DFT results

[PET-OMat-S (machine-learned potential)] TiNb2Al8 (space group C2/m): modulus of rigidity (Hill average) = 80.42 GPa, Young's modulus (Voigt–Reuss–Hill average) = 196.7 GPa, highest Gamma-point phonon wavenumber of the calculated cell = 344.1 cm^-1, excess enthalpy over a mechanical mixture of C2/m Nb3Al8 and C2/m Ti3Al8 = 4.614 meV/atom
[PBE+D3(BJ)] In3PAs2 (space group P3m1), (11-20)-oriented surface, 6.5 Å thick layer: electron affinity χ = 4.30 eV
[PBE0@PBE] thortveitite-type Cd2As2O7, (110)-oriented surface, 16.7 Å thick layer: computed direct gap Eg,dir = 4.476 eV
[HSE06@PBE] ZrO2, slab cut parallel to the (101) plane, approximately 15 Å thick, with S on the outermost O sites: electron affinity χ = 4.16 eV
[PBE] TaNbAl10 (space group P312), Sn substituting for Al (site 4 of 5), 10% Sn (remark: doubtful): average DOS within approximately ±0.4 eV of the Fermi level = 0.325 states/eV per atom
[PBEsol] GeSi8C3 (space group P3m1): average DOS within approximately ±0.4 eV of the Fermi level = 0.220 states/eV per atom
[MACE-MPA-0 (machine-learned potential)] Y3C2I (space group P-3m1) (remark: without LO-TO splitting): highest Γ-point phonon frequency = 464 cm^-1
[r2SCAN+rVV10] GeSb2Se2Te2 (space group R3m), point defect Cl_Se (6-fold site), sublattice concentration 1/8: a-axis lattice constant = 4.153 Å, average of the 6 shortest interatomic distances from the doping site = 3.066 Å, relative change in volume per atom = 1.246 %
[PET-OMAD-S+D3(BJ) (machine-learned potential)] HfZrSn2S8 (space group Pm), free-standing 2D crystal, 1L: cleavage energy Ecl = 0.56 J/m^2
[r2SCAN+SOC] W2MoGe2Si4 (space group Imm2), point defect Bi_Si (next to 4 Ge, 1 Mo, 1 Si and 4 W), sublattice concentration 1/12: average DOS within approximately ±0.4 eV of the Fermi level = 0.170 states/eV per atom
[HSE06] MgS2 (space group R-3m), (11-20)-oriented surface, 3.9 Å thick layer: computed direct gap Eg,dir = 3.072 eV
[LDA] Sn2S3Se (space group Pm), free-standing 2D crystal, 2 ML: electron affinity χ = 5.75 eV
[PBE] Hf3CoPd2Ge3 (space group Amm2), (010)-oriented surface, 5.9 Å thick layer: computed energy band gap = 0.00 eV
[PBE] AgCuS (space group Cmcm), (010)-oriented surface, 13.5 Å thick layer (remark: doubtful: it includes the strain energy of another functional's geometry): surface energy γ = 0.33 J/m^2
[PBEsol] In2AlGaP4 (space group Cm), (010)-oriented surface, 10.1 Å thick layer: ionisation energy = 5.38 eV
[PBE] Ag5In3 (space group P-3m1), point defect Pb_Ag (site 2 of 3), sublattice concentration 1/20: average DOS within approximately ±0.4 eV of the Fermi level = 0.358 states/eV per atom